| crystal | symmetry | system | theory | cell volume per atom [A^3/atom] |
|---|---|---|---|---|
| Nb2Ru2TaW | P4mm, tetragonal | ε_biax = +1.5% in the (110) plane | r2SCAN | 16 |
| Ba3PbS4 | Pm-3m, cubic | - | r2SCAN | 32 |